{"compound": "Ti0.8Tm0.2O1.9 on top of 4H-SiC", "method": "r2SCAN with hybrid band edges", "remark": "a learned potential made the glass; 4f levels left out", "valence-band offset (semiconductor minus the insulator) [eV]": 2.017}
{"compound": "Pd2Ga contact on 6H-SiC(000-1)", "method": "r²SCAN", "interface energy [J m⁻²]": 1.49}